Simulation summary

compound, system, functional, remark, electric quadrupole coupling constant C_Q of the O-17 nucleus [MHz]
non-crystalline In-Zn oxide of metal composition In:Zn = 1:2, "O atom (bonded to 3 In and 1 Zn at 1.98 to 2.15 Å), melt-quench model no. 1, without defects", r²SCAN with semicore states, such values missed their lab check; a learned potential made the glass, 1.67